Calculated properties

HSE12s+SOC predicts that Ta3MoW4B4 in Amm2 (remark: doubtful: it includes the strain energy of another functional's geometry) has an energy of mixing from TaWB and MoWB in the P4/mbm structure of -10.69 meV/atom.